With transition-state theory on r2SCAN+rVV10, we obtain for the reaction O-H* + Ru(EtCp)2 → O-Ru(EtCp)* + EtCpH (Ru(EtCp)2 = bis(ethylcyclopentadienyl)ruthenium) at a full inhibitor layer of octylphosphonic acid (bound by OctPO3H2 + OH* → PC8H18O3* + H2O; 0.7 per nm²) on methylated amorphous SiO2 with 2.8 × 10¹⁴ Si-CH3/cm² and 1.4 × 10¹⁴ OH/cm² (SiOCH model) (at a gas pressure of 10 Pa, in a 1.45 nm² simulation cell) (remark: not checked against measurements; one patch of a glass that a learned potential made; the slab may have a lower form; with estimated vibrations) a log₁₀ of the Arrhenius prefactor for the surface reaction starting from the adsorbed state, in s⁻¹, at 250 °C of 13.2 and a log10 of the rate constant from the adsorbed state in s⁻¹ at 250 °C of -9.5.
Calculations on the reaction [C4H9S]* + TiCl4 → Cl* + [C4H9S]TiCl3* at a full inhibitor layer of butanethiol (bound by BuSH → C4H9S* + ½ H2; 5.6 per nm²) on clean TiN(100) surface (at a gas pressure of 10 Pa, in a 1.78 nm² simulation cell) with transition-state theory on r2SCAN+rVV10 (remark: not checked against measurements; a higher saddle may lie on the way; from a constrained structure, not a true saddle; the reference layer relaxed to a lower form; the top may be a constrained point on the way into the layer; with estimated vibrations) yield a log₁₀ of the Arrhenius prefactor for the surface reaction starting from the adsorbed state, in s⁻¹, at 250 °C of 12.0 and a log10 of the rate constant from the adsorbed state in s⁻¹ at 250 °C of -14.5.
Calculations on the reaction [C5H14NSi]* + Ru(EtCp)2 → EtCp* + [C5H14NSi]Ru(EtCp)* (Ru(EtCp)2 = bis(ethylcyclopentadienyl)ruthenium) at a full inhibitor layer of (dimethylamino)trimethylsilane (bound by SiMe3(NMe2) → SiC5H14N* + ½ H2; 2.0 per nm²) on clean W(110) surface (at a gas pressure of 10 Pa, in a 1.48 nm² simulation cell) with transition-state theory on r2SCAN+rVV10 (remark: not checked against measurements; from a constrained structure, not a true saddle; with estimated vibrations) yield a log₁₀ of the Arrhenius prefactor for the surface reaction starting from the adsorbed state, in s⁻¹, at 250 °C of 12.6 and a log10 of the rate constant from the adsorbed state in s⁻¹ at 250 °C of -36.5.
With transition-state theory on r2SCAN+rVV10, we obtain for the reaction O-H* + MoCl5 → O-MoCl4* + HCl at a full inhibitor layer of CF3COOH (bound by CF3COOH + OH* → C2O2F3* + H2O; 3.6 per nm²), less one molecule per cell, on amorphous Al2O3 film surface with an areal OH density of 7.2/nm² (at a gas pressure of 10 Pa, in a 1.11 nm² simulation cell) (remark: not checked against measurements; one patch of a glass that a learned potential made; the slab has a lower form; with estimated vibrations) a log₁₀ of the Arrhenius prefactor for the surface reaction starting from the adsorbed state, in s⁻¹, at 400 °C of 13.2.
With transition-state theory on r2SCAN+rVV10, we obtain for the reaction [C2H3O2]* + HfCp(OMe)3 → OMe* + [C2H3O2]Hf(C5H5)(OMe)2* (HfCp(OMe)3 = (cyclopentadienyl)trimethoxohafnium) at a full inhibitor layer of acetic acid (bound by AcOH → C2H3O2* + ½ H2; 7.6 per nm²) on clean Ru(0001) surface (at a gas pressure of 10 Pa, in a 1.57 nm² simulation cell) (remark: not checked against measurements; from a constrained structure, not a true saddle; its electronic state is in doubt; with estimated vibrations) a log₁₀ of the Arrhenius prefactor for the surface reaction starting from the adsorbed state, in s⁻¹, at 250 °C of 9.1 and a log10 of the rate constant from the adsorbed state in s⁻¹ at 250 °C of -39.7.
With transition-state theory on r2SCAN+rVV10, we obtain for the reaction [C7H5O2]* + MoO2Cl2 → Cl* + [C7H5O2]MoO2Cl at a full inhibitor layer of benzoic acid (bound by PhCOOH + NH2* → C7H5O2* + NH3; 4.3 per nm²), less one molecule per cell, on amorphous Si3N4 with 4.3 NH2 and 4.3 NH per nm² (1.16 nm² cell, gas at 10 Pa) (remark: not checked against measurements; from a constrained structure, not a true saddle; its edge-sharing tetrahedra may be unusually reactive; one patch of a glass that a learned potential made; the slab has a lower form; the true top may be higher; with estimated vibrations) a log₁₀ of the Arrhenius prefactor for the surface reaction starting from the adsorbed state, in s⁻¹, at 400 °C of 12.0 and a log10 of the rate constant from the adsorbed state in s⁻¹ at 400 °C of 1.9.
With transition-state theory on r2SCAN+rVV10, we obtain for the reaction [C5H4N]* + Mo(NtBu)2(NMe2)2 → NMe2* + [C5H4N]Mo(NtBu)2(NMe2)* (Mo(NtBu)2(NMe2)2 = bis(tert-butylimido)bis(dimethylamido)molybdenum) at a full inhibitor layer of pyridine (bound by pyridine → C5H4N* + ½ H2; 4.6 per nm²), less one molecule per cell, on clean Mo(110) surface (at a gas pressure of 10 Pa, in a 1.54 nm² simulation cell) (remark: not checked against measurements; from a constrained structure, not a true saddle; its electronic state is in doubt; with estimated vibrations) a log₁₀ of the Arrhenius prefactor for the surface reaction starting from the adsorbed state, in s⁻¹, at 250 °C of 9.5 and a log10 of the rate constant from the adsorbed state in s⁻¹ at 250 °C of -6.4.
With transition-state theory on r2SCAN+rVV10, we obtain for the reaction [C4H9S]* + CoCp2 → C5H5* + [C4H9S]Co(C5H5) (CoCp2 = bis(cyclopentadienyl)cobalt) at a full inhibitor layer of butanethiol (bound by BuSH → C4H9S* + ½ H2; 6.1 per nm²) on clean Cu(111) surface (at a gas pressure of 10 Pa, in a 1.48 nm² simulation cell) (remark: not checked against measurements; an inhibitor lifts off the surface, over an unknown barrier; from a constrained structure, not a true saddle; with estimated vibrations) a log₁₀ of the Arrhenius prefactor for the surface reaction starting from the adsorbed state, in s⁻¹, at 250 °C of 11.2 and a log10 of the rate constant from the adsorbed state in s⁻¹ at 250 °C of -33.8.
Calculations on the reaction O-[C3H9Si]* + Hf(NMe2)4 → O-Hf(NMe2)3* + [C3H9Si]NMe2 (Hf(NMe2)4 = tetrakis(dimethylamido)hafnium) at a full inhibitor layer of (dimethylamino)trimethylsilane (bound by SiMe3(NMe2) + H* → SiC3H9* + C2H7N; 2.5 per nm²), less one molecule per cell, on amorphous HfO2 film surface with an areal OH density of 6.7/nm² (at a gas pressure of 10 Pa, in a 1.19 nm² simulation cell) with transition-state theory on r2SCAN+rVV10 (remark: not checked against measurements; from a constrained structure, not a true saddle; one patch of a glass that a learned potential made; other bonds change too; with estimated vibrations) yield a log₁₀ of the Arrhenius prefactor for the surface reaction starting from the adsorbed state, in s⁻¹, at 250 °C of 7.5 and a log10 of the rate constant from the adsorbed state in s⁻¹ at 250 °C of -7.6.